The (112̄0) surface of InAl₂BAs₄ in R3m, rhombohedral (9.8 Å thick) was studied in PBEsol, where its surface energy equals 0.45 J/m². A neutral Al vacancy (VAl) (6-fold site) in Y₃PdAl₅ in P31m, trigonal (27-atom cell, chemical potentials of the pure elements) was studied in r²SCAN, where its defect formation energy equals 2.53 eV. The (100) surface of TiRh₂Si in I4/mmm, tetragonal (5.9 Å thick) was studied in r2SCAN+SOC, where its work function equals 4.29 eV. Within r²SCAN, CsTlCu₂Cl₄ in I222, orthorhombic is found to have a volume of 30.7 Å³ per atom. Within HISS, a two-dimensional crystal of In₃Se₄ in R3̄m, rhombohedral (1 ML) is found to have a density of states within about 0.2 eV of the Fermi level of 0.137 states/eV per atom. Within r2SCAN+rVV10, Ca-site Cr (CrCa) (11-fold site) in Ca₃SiO in Imma, orthorhombic (1/18 substitution) is found to have a substitution energy of 2.47 eV. Within MACE-MPA-0 (machine-learned potential), a neutral N vacancy (VN) (site 2 of 4) in Ti₃Nb₂CN₄ in I4mm, tetragonal (50-atom cell, chemical potentials of the pure elements) is found to have a defect formation energy of 2.56 eV. Within r2SCAN+D3(BJ), the (100) surface of KAgF₅ in C2/m, monoclinic (8.5 Å thick) is found to have a calculated band gap of 0.00 eV. The (112̄0) surface of NbTi₂SiC₄ in P3m1, trigonal (4.9 Å thick) was studied in optB88-vdW, where its density of states within about 0.2 eV of the Fermi level equals 0.237 states/eV per atom. FeAuSb₄ in P2₁/c, monoclinic was studied in PBEsol (remark: without LO-TO splitting), where its top optical phonon equals 283 cm⁻¹. Within PET-OMAD-S (machine-learned potential), NbRhAl₂ in P4/mmm, tetragonal is found to have a bulk modulus of 163 GPa. O-site N (NO) (4-fold site) in GdO₂ in C2/m, monoclinic (1/16 substitution) was studied in HSE06 (remark: doubtful), where its calculated widest gap near the Fermi level equals 3.506 eV, its calculated gap between filled and empty levels equals 1.597 eV, its net spin moment of the cell equals 55 μB and its largest spin moment on one atom equals 6.847 μB.